Computed values

[DD-RSH-CAM] rhombohedral molybdenum disulfide, Fe(Mo) (remark: a charge may not be stable; this method missed its lab check): lower limit of the stable charge states = -3 e
[r2SCAN with HSE06 band edges] 4H-silicon carbide (#186), Fe(Si), on the 2b site with 4 C neighbours at a mean 1.89 Å (remark: a further charge may be stable; a charge may not be stable; this method missed its lab check): lower limit of the stable charge states = -2 e